First-principles data

r²SCAN+rVV10 gives the Fm-3m platinum(111)/P41212 tellurium dioxide (101) interface (remark: this method failed a lab check: work of separation) a work of separation of 0.971 J m-2.
DFT (r2SCAN) predicts that a (001)-oriented Na3CuTa2Sb2O12 surface [#86] (remark: may be polar) has a specific surface energy of 1.06 J m-2.
HSE06+SOC gives the Al0.1875Ga0.8125N/Al0.75Ga0.25N heterojunction grown on AlN(0001) (remark: this method failed a lab check: barrier for holes) a valence band discontinuity ΔE_v (positive if higher in Al0.1875Ga0.8125N) of 0.616 eV.
HSE06 with r²SCAN's spin-orbit shift gives a vertical tungsten diselenide/MoSSe heterostructure of monolayers a computed energy gap of MoSSe of 1.94 eV and a computed energy gap of WSe2 of 1.72 eV.